Cu2Si [P-62m]; r2SCAN; spectral width of the hyperbolic regime 0.00 eV